Simulation summary

When gaseous BiMe2 (name: dimethylbismuth) is calculated with ωB97M-V without VV10//ωB97X-D3(BJ), the dipole moment is 0.03 D.
We ran PBE0-D3(BJ) on gaseous InH2(NHtBu) and found that its dipole moment is 0.54 D, its HOMO energy is -6.38 eV, its calculated HOMO-LUMO gap is 5.25 eV, its zero-point energy is 392.8 kJ/mol, its standard entropy at 298 K is 394 J/(mol K) and its harmonic wavenumber of the strongest infrared band is 1833 cm-1.
We ran ωB97M-V without VV10//ωB97X-D3(BJ) on gaseous YCl3(AsH3) (name: (arsine)trichloroyttrium) and found that its dipole moment is 3.49 D.
We ran PBE0-D3(BJ) on gaseous Ni(CO)3(SMe2) and found that its dipole moment is 4.17 D, its HOMO energy is -6.49 eV, its calculated HOMO-LUMO gap is 5.43 eV, its zero-point energy is 267.1 kJ/mol, its standard entropy at 298 K is 485 J/(mol K) and its harmonic wavenumber of the strongest infrared band is 2102 cm-1.
We ran ωB97M-V without VV10//ωB97X-D3(BJ) on gaseous ZrF2(NMe2)2 (name: bis(dimethylamido)difluorozirconium) and found that its dipole moment is 2.97 D.
When gaseous GeCl(OMe) (name: chloro(methoxo)germanium) is calculated with ωB97M-V without VV10//ωB97X-D3(BJ), the dipole moment is 1.26 D.
We ran rev-vdW-DF2 on gaseous Cu(C8H14NO)2 (C8H14NO has SMILES CC([O-])=CC(C)=NC(C)C) (from the crystal with space group C2/c, 2 formula units per primitive cell) and found that its dipole moment is 1.77 D, its lowest harmonic wavenumber is 30 cm-1, its mean Cu-O bond length is 1.944 Å and its mean Cu-N bond length is 1.963 Å.
When gaseous GaHI (name: hydridoiodogallium) is calculated with ωB97M-V without VV10//ωB97X-D3(BJ), the dipole moment is 1.69 D.
We ran PBE0-D3(BJ) on gaseous PMe2(OtBu) and found that its dipole moment is 0.31 D, its HOMO energy is -6.24 eV, its calculated HOMO-LUMO gap is 6.08 eV, its zero-point energy is 528.8 kJ/mol, its standard entropy at 298 K is 426 J/(mol K) and its harmonic wavenumber of the strongest infrared band is 990 cm-1.
We ran PBE0-D3(BJ) on gaseous SbCl2(SMe) and found that its dipole moment is 1.29 D, its HOMO energy is -7.47 eV, its calculated HOMO-LUMO gap is 5.62 eV, its zero-point energy is 108.9 kJ/mol, its standard entropy at 298 K is 388 J/(mol K) and its harmonic wavenumber of the strongest infrared band is 347 cm-1.
We ran PBE0-D3(BJ) on gaseous HfF4(OH2) and found that its dipole moment is 4.74 D, its HOMO energy is -11.07 eV, its calculated HOMO-LUMO gap is 9.96 eV, its zero-point energy is 86.8 kJ/mol, its standard entropy at 298 K is 398 J/(mol K) and its harmonic wavenumber of the strongest infrared band is 394 cm-1.
When the S + V system (two neutral atoms in free space) (lowest electronic state found, positive if the V end is positive) is calculated with scalar-relativistic r²SCAN, the dipole moment (1.8 Å apart) is 3.95 D.
When gaseous Ir(hfac)(chd) (chd: 1,3-cyclohexadiene, hfac: hexafluoroacetylacetonato) is calculated with PBE0-D3(BJ), the dipole moment is 2.72 D, the HOMO energy is -6.52 eV, the calculated HOMO-LUMO gap is 3.91 eV, the zero-point energy is 508.4 kJ/mol, the standard entropy at 298 K is 581 J/(mol K) and the harmonic wavenumber of the strongest infrared band is 1238 cm-1.
When gaseous TaF5(thf) (name: pentafluoro(tetrahydrofuran)tantalum) is calculated with ωB97M-V without VV10//ωB97X-D3(BJ), the dipole moment is 6.67 D.
When gaseous Hacac (Hacac: acetylacetone (enol), acac: acetylacetonate) is calculated with ωB97X-D3(BJ), the dipole moment is 3.23 D.
When gaseous MoF5(NCO) (name: pentafluoro(isocyanato)molybdenum) is calculated with ωB97M-V without VV10//ωB97X-D3(BJ), the dipole moment is 1.76 D.
When the Cu + Cs system (two neutral atoms in free space) (lowest electronic state found, positive if the Cs end is positive) is calculated with scalar-relativistic r²SCAN, the dipole moment (0.8 Å apart) is 1.09 D, the dipole moment (0.9 Å apart) is 2.02 D, the dipole moment (1 Å apart) is 3.49 D, the dipole moment (1.1 Å apart) is 4.61 D, the dipole moment (1.2 Å apart) is 5.33 D and the dipole moment (1.3 Å apart) is 5.78 D.
We ran ωB97X-D3(BJ) on gaseous TaH((CH3)3CN)(N(CH3)2)2 and found that its dipole moment is 2.71 D.
We ran scalar-relativistic r²SCAN on an isolated pair of neutral Ir and Bi atoms (lowest electronic state found, positive if the Bi end is positive) and found that its dipole moment (0.45 Å apart) is -0.34 D, its dipole moment (0.5 Å apart) is 1.56 D, its dipole moment (0.6 Å apart) is 3.01 D, its dipole moment (0.7 Å apart) is 3.06 D, its dipole moment (0.8 Å apart) is 3.09 D and its dipole moment (0.9 Å apart) is 2.97 D.
We ran ωB97M-V without VV10//ωB97X-D3(BJ) on gaseous SnF4(NHMe2) (name: (dimethylamine)tetrafluorotin) and found that its dipole moment is 7.28 D.
When the Sc + Hf system (two neutral atoms in free space) (lowest electronic state found, positive if the Hf end is positive) is calculated with scalar-relativistic r²SCAN, the dipole moment (0.3 Å apart) is 1.13 D, the dipole moment (0.35 Å apart) is -0.82 D, the dipole moment (0.4 Å apart) is 0.11 D, the dipole moment (0.45 Å apart) is -0.11 D, the dipole moment (0.5 Å apart) is -0.32 D and the dipole moment (0.6 Å apart) is -0.31 D.
We ran scalar-relativistic r²SCAN on the Cs + Bi system (two neutral atoms in free space) (lowest electronic state found, positive if the Bi end is positive) and found that its dipole moment (2.6 Å apart) is -7.38 D, its dipole moment (2.8 Å apart) is -7.95 D and its dipole moment (3 Å apart) is -8.89 D.
We ran rev-vdW-DF2 on gaseous InC7H18NO, the monomer of In2(dmap)2(Me)4 (from the crystal with space group P21/c, 4 formula units per primitive cell, an ordered model of a disordered crystal) and found that its dipole moment is 4.27 D.
When gaseous Mo(PF3) (name: (trifluorophosphine)molybdenum) is calculated with ωB97M-V without VV10//ωB97X-D3(BJ) (remark: a ground state's spin is unsure), the dipole moment is 4.93 D.
We ran PBE0-D3(BJ) on gaseous MgCp2(C2H4) and found that its dipole moment is 0.11 D, its HOMO energy is -6.36 eV, its calculated HOMO-LUMO gap is 6.08 eV, its zero-point energy is 576.1 kJ/mol, its standard entropy at 298 K is 505 J/(mol K) and its harmonic wavenumber of the strongest infrared band is 800 cm-1.
When an isolated pair of neutral Ga and Kr atoms (lowest electronic state found, positive if the Kr end is positive) is calculated with scalar-relativistic r²SCAN, the dipole moment (1.2 Å apart) is 4.93 D, the dipole moment (1.3 Å apart) is 5.13 D, the dipole moment (1.4 Å apart) is 5.23 D, the dipole moment (1.5 Å apart) is 5.24 D, the dipole moment (1.6 Å apart) is 5.15 D and the dipole moment (1.8 Å apart) is 4.71 D.
When the Ge + Ag system (two neutral atoms in free space) (lowest electronic state found, positive if the Ag end is positive) is calculated with scalar-relativistic r²SCAN, the dipole moment (2.2 Å apart) is 1.00 D.
When gaseous SbMe2(OiPr) is calculated with PBE0-D3(BJ), the dipole moment is 0.92 D, the HOMO energy is -6.60 eV, the calculated HOMO-LUMO gap is 6.08 eV, the zero-point energy is 446.3 kJ/mol, the standard entropy at 298 K is 445 J/(mol K) and the harmonic wavenumber of the strongest infrared band is 1163 cm-1.
We ran ωB97M-V without VV10//ωB97X-D3(BJ) on gaseous Cu(CO)3 (name: tricarbonylcopper) and found that its dipole moment is 0.00 D.
We ran PBE0-D3(BJ) on gaseous Li(NH2) and found that its dipole moment is 4.85 D, its HOMO energy is -4.71 eV, its calculated HOMO-LUMO gap is 3.76 eV, its zero-point energy is 61.7 kJ/mol, its standard entropy at 298 K is 224 J/(mol K) and its harmonic wavenumber of the strongest infrared band is 835 cm-1.
We ran scalar-relativistic r²SCAN on the Br + Sr system (two neutral atoms in free space) (lowest electronic state found, positive if the Sr end is positive) and found that its dipole moment (0.3 Å apart) is -1.16 D, its dipole moment (0.35 Å apart) is -1.85 D, its dipole moment (0.4 Å apart) is 0.73 D, its dipole moment (0.45 Å apart) is 0.57 D, its dipole moment (0.5 Å apart) is -0.82 D and its dipole moment (0.6 Å apart) is 1.38 D.
When gaseous GaCl2(StBu) is calculated with PBE0-D3(BJ), the dipole moment is 3.49 D, the HOMO energy is -7.62 eV, the calculated HOMO-LUMO gap is 6.18 eV, the zero-point energy is 332.4 kJ/mol, the standard entropy at 298 K is 448 J/(mol K) and the harmonic wavenumber of the strongest infrared band is 438 cm-1.